rev-vdW-DF2//r2SCAN+rVV10 gives the reaction N(surface) + 3 HCl(g) → 3 Cl(surface) + NH3(g) on initially bare ZrN(100) with 4.8 N per nm² removed and 3 Cl put in place of each (0.84 nm² cell) (remark: not checked against measurements; a rebuilt layer, which a real surface needn't reach) a mean reaction energy between zero coverage and this coverage of -3.11 eV and a mean energy change of the reaction on going from 2.4 nm⁻² to this coverage of -2.38 eV.
HSE06//r2SCAN+rVV10 predicts that the reaction O(g) → O(surface) on 4H-SiC(000-1), with one H on each top C atom, after adsorbing 6.1 O per nm² (0.98 nm² cell) (remark: r2SCAN+rVV10 missed its lab check on metals; a rebuilt layer, which a real surface needn't reach; on the hexagonally stacked one of this polytype's two terraces; this coverage is unstable against its neighbours, or a lower structure was missed) has a mean reaction energy between zero coverage and this coverage of -4.96 eV.